| compound | symmetry | functional | result |
|---|---|---|---|
| AgIr2O6 | P-31m | r2SCAN meta-GGA | average iridium spin moment with its induced spin polarisation included 1.31 μ_B |
| In4Sn2Bi | R-3m | r2SCAN meta-GGA | ρλ along the worst axis 12.8 ×10⁻¹⁶ Ω m² |